{"compound": "hexagonal boron nitride", "system": "Be-Al pair (BeB–AlB), at the measured lattice, charge +1, spin 1, about C1 symmetry, nucleus: B with 3 N at 1.42 to 1.44 Å, 1.42 Å from the atom with the most spin", "method": "HSE06", "remark": "in a test radical the isotropic part was over 25% off the all-electron value", "isotropic ¹¹B hyperfine coupling constant [MHz]": -11.7, "¹¹B anisotropic hyperfine constant b (A∥ = a + 2b) [MHz]": 1.95}